First-principles data

[TPSS] rutile tin dioxide (remark: doubtful: it includes the strain energy of another functional's geometry): structural energy difference relative to the Fddd form = -455.7 meV per atom